| compound | space group | functional | volume [Å3/atom] |
|---|---|---|---|
| Zr4PdCu3 | Cm | DFT (r2SCAN) | 18 |